Calculated properties

initially bare Si(100), with buckled dimers (p(2×2)), then modified (added Cl: 1.7 per nm²), recoil ejection of Cl from the surface, kick along the outward normal to the Cl atom, which has 1 Cl-Si bond to the surface and is outermost, 1.18 nm² cell at 0 K by HSE06 on r2SCAN geometries (remark: the same calculation in r2SCAN missed its lab check on differences between elements' cohesive energies) → ΔE for removal of neutral Cl to infinity (all atoms frozen) 4.12 eV
reaction 16/3 CuAl2(s) + [CuCl]4(g) → 4/3 AlCl3(s) + 28/3 CuAl(s) by r2SCAN+rVV10//rev-vdW-DF2 (remark: this method missed its lab check, putting depositions too far uphill) → reaction energy (electronic) -8.86 eV, Gibbs reaction energy at 200 °C, all gases at 1 bar each -7.38 eV, Gibbs reaction energy at 300 °C, all gases at 1 bar each -7.09 eV, Gibbs reaction energy at 400 °C, all gases at 1 bar each -6.79 eV
alpha-SnO in P4/nmm, complex formed by a vacant tin site and a hydrogen interstitial, charge -1, atom: O with 3 Sn at 2.10 to 2.13 Å, 2.5 Å from the defect by r2SCAN meta-GGA → O Bader charge q (ground state) -1.29 e, change in O Bader charge relative to the perfect crystal 0.03 e
a (001) superlattice of rutile TiO2 and GeO2, 1 and 1 cation planes in turn, stress-free by DFT-LDA (remark: not checked against measurements) → energy with respect to 0.5 rutile TiO$_2$ + 0.5 rutile GeO$_2$ 12.3 meV per formula unit